First-principles data

| formula | functional | remark | result |
|---|---|---|---|
| Cl atom elimination from SbCl₂Br upon gas-phase electron capture to leave the SbClBr⁻ anion | ωB97M-V//ωB97X-D3(BJ) | not checked against measurements; a ground state's spin is unsure | minimum energy thermochemically required for the reaction at 0 K 1.42 eV |
| the reaction HCN* → CH* + N* on Si-terminated Mo5Si3(110) | rev-vdW-DF2 | - | C-N bond length in the transition state (breaking bond) 1.86 Å; ν_imag of the transition state (magnitude, slab frozen) 482 cm^-1; net QTAIM charge on the adsorbate in the transition state -2.07 e; zero-point energy correction to the forward activation energy -0.06 eV |